Computed values

compound	symmetry	case	method	remark	result
MgCd₂Zn₂O₅	Cm	-	hybrid DFT (HSE06)	-	calculated band gap 2.00 eV
Au6InSb	Pmm2	-1.5% uniaxial strain along [100]	DFT (r2SCAN)	doubtful: the k-mesh, or the interpolation on it, may be too coarse	density of states within about 0.2 eV of the Fermi level 0.301 states/eV per atom